Compound, Case, Functional, Remark, Result
stack of HfO2/nitrided SiO2 on Si(001), "interface 2, the first interface of SiO2 with HfO2", TASK, one small model of the interface; the same calculation in HSE06 missed its lab check, "valence band discontinuity, E_v of amorphous SiO₂ minus E_v of amorphous HfO₂ -0.32 eV; conduction band offset, E_C(a-HfO₂) − E_C(a-SiO₂) -2.86 eV"
stack of SiO2 on Si(001) (model 2), IF2, hybrid DFT (HSE06), one small model of the interface; this method missed its lab check, "valence-band offset between Si and amorphous SiO₂, positive when the Si VBM is higher 3.73 eV; E_CBM(a-SiO₂) − E_CBM(Si) 2.62 eV"